Al2GaPAs2 in Imm2, (010) surface, 17.8 Å film by DFT (PBEsol) -> surface energy 0.8 J/m²
Au5Ga2Ge2 in C2/m, (100) surface, 10.7 Å film by BEEF-vdW (remark: doubtful: it includes the strain energy of another functional's geometry) -> surface energy 0.5 J/m²